Compound  Method  Remark  Result
isolated zirconium atom adsorbed on the graphene basal plane  r2SCAN+rVV10  -  distance to the nearest C atom (at the easiest hop's saddle) 2.38 Å; height above the clean surface's outermost atom (at the easiest hop's saddle) 2.12 Å; Bader charge (at the easiest hop's saddle) 0.74 e; magnitude of its Hirshfeld spin moment (at the easiest hop's saddle) 2.66 μB
isolated Cu atom on Rh(111) precovered with 1/4 monolayer of C  PBEsol  the added element's arrangement is assumed  distance to the nearest C atom (at its lowest site) 1.90 Å; height above the clean surface's outermost atom (at its lowest site) 0.93 Å; Bader charge (at its lowest site) 0.41 e; magnitude of its Hirshfeld spin moment (at its lowest site) 0.00 μB
isolated Cu atom on Ir(111) precovered with 1/4 monolayer of C  r2SCAN+rVV10  the added element's arrangement is assumed  distance to the nearest C atom (at its lowest site) 1.93 Å; height above the clean surface's outermost atom (at its lowest site) 0.86 Å; Bader charge (at its lowest site) 0.48 e; magnitude of its Hirshfeld spin moment (at its lowest site) 0.00 μB
a single Ru adatom on Ru(0001) with a quarter monolayer of C  r2SCAN+rVV10  the added element's arrangement is assumed  distance to the nearest C atom (at the easiest hop's saddle) 1.95 Å; height above the clean surface's outermost atom (at the easiest hop's saddle) 0.93 Å; Bader charge (at the easiest hop's saddle) 0.38 e; magnitude of its Hirshfeld spin moment (at the easiest hop's saddle) 1.55 μB
Cu_1 on clean TiC(100)  r2SCAN+rVV10  -  distance to the nearest C atom (at its lowest site) 1.82 Å; height above the clean surface's outermost atom (at its lowest site) 1.84 Å; Bader charge (at its lowest site) 0.18 e; magnitude of its Hirshfeld spin moment (at its lowest site) 0.00 μB
Rh_1 on clean TaC(100)  r2SCAN+rVV10  -  distance to the nearest C atom (at the easiest hop's saddle) 2.23 Å; height above the clean surface's outermost atom (at the easiest hop's saddle) 1.63 Å; Bader charge (at the easiest hop's saddle) -0.25 e; magnitude of its Hirshfeld spin moment (at the easiest hop's saddle) 0.00 μB
isolated Co adatom on Co(0001) with 0.25 ML C  RPBE  the added element's arrangement is assumed  distance to the nearest C atom (at its lowest site) 1.79 Å; height above the clean surface's outermost atom (at its lowest site) 1.00 Å; Bader charge (at its lowest site) 0.52 e; magnitude of its Hirshfeld spin moment (at its lowest site) 0.77 μB